Within r²SCAN+rVV10, a free-standing Hf0.5Zr0.5O2 slab (parent phase: tetragonal P42/nmc, orientation: (112), cation layers: 8) (indexed on a 3.6 × 3.6 × 5.2 Å cell, Hf and Zr in alternate planes, with 5 H2O taken up on each face per 37 Å² cell) (remark: not checked against measurements; it may have no barrier to the lower form; some molecules are loosely bound and turn easily; sensitive to the arrangement of H; only metastable; the k-mesh can miss a band edge) is found to have an electron affinity (EA) from the bulk conduction band minimum, higher-vacuum-level face of 1.63 eV and a depth of the bulk conduction band minimum below vacuum on the lower-vacuum-level side of 1.17 eV.
Within TASK on r²SCAN geometries, hexagonal InN (P63mc) in which Ge substitutes for 1.39% of the In (dopant concentration 4.5×10²⁰ cm⁻³) (periodic array of neutral dopants, at the undoped r2SCAN lattice, no spin-orbit coupling) (remark: the same calculation in HSE06 missed its lab check) is found to have an optical bandgap increase with EF raised rigidly in the undoped host bands to give the same electron count of 1.279 eV, an electron effective mass from the plasma frequency (undoped host, rigid bands, same n) of 0.308 m₀ and an unscreened free-carrier plasma energy from rigid filling of the undoped host's conduction bands to the same electron concentration of 1.41 eV.
Within LAK on r²SCAN geometries, an In atom (neighbours O at 2.01, 2.18, 2.19, 2.31 and 2.34 Å; H at 1.86 Å; nearest metal In at 3.12 Å; 1.86 Å from the defect) at an O vacancy holding one H (charge +1; as H on metal; the missing O was bonded to 3 In and 1 Ga; nearest metals In at 2.0 Å, In at 2.1 Å, Ga at 2.1 Å, In at 2.7 Å and Ga at 3.7 Å) in non-crystalline In-Ga oxide of metal composition In:Ga = 3:1 (remark: such values missed their lab check, which had only other elements; a learned potential made the glass) is found to have a C_Q (e²qQ/h) of ¹¹⁵In of -281 MHz and an electric-field-gradient (EFG) asymmetry η of 0.65.
Within r²SCAN+rVV10, nickel atom replacing molybdenum next to a missing sulfur atom in a free-standing 2H-MoS2 monolayer (remark: not checked against measurements) is found to have a formation energy when neutral (from fcc Ni, bcc Mo and α-S) of 5.56 eV.